* BaZnO2 (space group P3121), neutral O vacancy, O-rich: HSE06 defect formation energy 4.49 eV
* ZrCoSn (space group P-62m, #189), neutral Zr vacancy (V_Zr), μ_Zr at the Zr-rich limit: r2SCAN defect formation energy 3.26 eV
* Ag2BiO3 (space group Pnn2, #34), neutral O vacancy (V_O), μ_O at the O-rich limit: r2SCAN defect formation energy 0.82 eV
* ordered ZnSe0.8S0.2 (space group I-4, #82), neutral Zn vacancy (V_Zn), μ_Zn at the Zn-rich limit: r2SCAN defect formation energy 3.81 eV
* Cd2ZnS3 (space group Cmc21), neutral Cd vacancy, Cd-rich: r²SCAN+rVV10 defect formation energy 4.38 eV
* CaPd2Ag (space group I4/mmm, #139), neutral Pd vacancy (V_Pd), μ_Pd at the Pd-rich limit: PBEsol defect formation energy 0.87 eV
* Mg3Ni3MnO8 (space group C2/m), neutral Ni vacancy, Ni-rich: r²SCAN+U defect formation energy 3.86 eV
* ZrNiAu (space group Pnma), neutral Zr vacancy, Zr-rich: r2SCAN defect formation energy 3.35 eV
* YMnW2O8 (space group P2, #3), neutral O vacancy (V_O), μ_O at the O-rich limit: r²SCAN+U defect formation energy 5.08 eV
* Ag2HgSnTeSe3 (space group Cm, #8), neutral Te vacancy (V_Te), μ_Te at the Te-rich limit: r²SCAN+rVV10 defect formation energy 1.32 eV
* nickel gallium oxide (space group Imma, #74), neutral O vacancy (V_O), μ_O at the O-rich limit: r²SCAN+U defect formation energy 5.00 eV
* SrPdSi (space group P213, #198), neutral Pd vacancy (V_Pd), μ_Pd at the Pd-rich limit: r2SCAN defect formation energy 2.66 eV
* Zr3SnO8 (space group P1, #1), neutral O vacancy (V_O), μ_O at the O-rich limit: r2SCAN defect formation energy 4.35 eV
* brownmillerite barium indium oxide, neutral O vacancy (V_O), μ_O at the O-rich limit: r2SCAN defect formation energy 3.16 eV
* Ba3Ru2O9 (space group R-3m, #166), neutral O vacancy (V_O), μ_O at the O-rich limit: r²SCAN+U defect formation energy 0.29 eV
* ZnV3O7 (space group Pnma, #62), neutral vanadium vacancy (Vac_V), μ_V at the V-rich limit: r²SCAN+U defect formation energy 5.52 eV
* Ba3Ta2O7 (space group I4/mmm, #139), neutral O vacancy (V_O), μ_O at the O-rich limit: r2SCAN defect formation energy 6.45 eV
* VP2O7 (space group P21, #4), neutral vanadium vacancy (Vac_V), μ_V at the V-rich limit: r²SCAN+U defect formation energy 12.84 eV
* kesterite Ag2ZnGeS4 (space group I-4), neutral Ag vacancy, Ag-rich: r2SCAN defect formation energy 1.00 eV
* Hf2GaN (space group P63/mmc), neutral N vacancy, N-rich: r2SCAN defect formation energy 4.60 eV
* MnFe2Ge3 (space group Cmmm, #65), neutral Mn vacancy (V_Mn), μ_Mn at the Mn-rich limit: r2SCAN defect formation energy 1.03 eV
* MgV2Ru3 (space group P-3m1, #164), neutral vanadium vacancy (Vac_V), μ_V at the V-rich limit: r2SCAN defect formation energy 3.50 eV
* Cr5Al2C3 (space group R-3m, #166), neutral Al vacancy (V_Al), μ_Al at the Al-rich limit: r2SCAN defect formation energy 2.53 eV
* Bi2Sn3Se6 (space group R-3m, #166), neutral Se vacancy (V_Se), μ_Se at the Se-rich limit: r2SCAN defect formation energy 1.73 eV